r²SCAN+rVV10 gives aluminum vanadium telluride (AlV2Te4) (Fd-3m) a C11 of 91.4 GPa, a C12 of 48.1 GPa and a C44 of 28.5 GPa.
r2SCAN meta-GGA gives the Sr-Ag-In compound Sr3Ag2In4 (C2/m) a C44 of 29.5 GPa, a C55 of 23.3 GPa, a C66 of 26.2 GPa, a C15 of -6.7 GPa, a C25 of -4.7 GPa and a C35 of -11.4 GPa.
r2SCAN meta-GGA predicts that sulfospurrite (Ca5Si2O8(SO4)) has a C44 of 50.9 GPa, a C55 of 35.5 GPa and a C66 of 44.5 GPa.
r2SCAN meta-GGA predicts that the La-Cu-Au compound La2Cu3Au (Fmmm) has a C44 of 14.6 GPa, a C55 of 19.1 GPa and a C66 of 19.3 GPa.
r2SCAN meta-GGA gives the Sr-Pd-Sn compound SrPd5Sn2 (Immm) a C11 of 118 GPa, a C12 of 82.6 GPa, a C13 of 74.2 GPa, a C22 of 160 GPa, a C23 of 103 GPa and a C33 of 141 GPa.
r²SCAN+rVV10 gives C6H11O5N (P1) a C45 of 0.3 GPa, a C46 of 0.8 GPa and a C56 of -0.2 GPa.
r2SCAN meta-GGA predicts that MgP6N12H4 (Cmce) has a C11 of 251 GPa, a C12 of 79.5 GPa, a C13 of 33.0 GPa, a C22 of 298 GPa, a C23 of 26.8 GPa and a C33 of 209 GPa.
r2SCAN meta-GGA predicts that La2CrO2Se2 (P-1) has a C24 of -0.9 GPa, a C25 of 4.6 GPa, a C26 of 10.5 GPa, a C34 of -3.6 GPa, a C35 of 1.6 GPa and a C36 of 0.3 GPa.
r2SCAN meta-GGA gives the Cr-Fe-Pd compound CrFePd6 (P4/mmm) a C11 of 218 GPa, a C12 of 153 GPa, a C13 of 149 GPa, a C33 of 222 GPa, a C44 of 93.3 GPa and a C66 of 91.1 GPa.
r2SCAN meta-GGA predicts that zirconium gold germanide (Zr4AuGe) (P4/mcc) has a C11 of 185 GPa, a C12 of 112 GPa, a C13 of 86.7 GPa, a C33 of 170 GPa, a C44 of 72.2 GPa and a C66 of 32.4 GPa.
r²SCAN+rVV10 predicts that Ce(H2PO2)3·H2O (P-1) has a C44 of 8.5 GPa, a C55 of 6.1 GPa, a C66 of 9.8 GPa, a C14 of 0.5 GPa, a C15 of -2.2 GPa and a C16 of -0.8 GPa.
r2SCAN meta-GGA gives the La-Mg-Pd-Pt compound La3Mg3Pd2Pt (P-62m) a C11 of 86.5 GPa, a C12 of 49.6 GPa, a C13 of 57.7 GPa, a C33 of 95.1 GPa and a C44 of 30.0 GPa.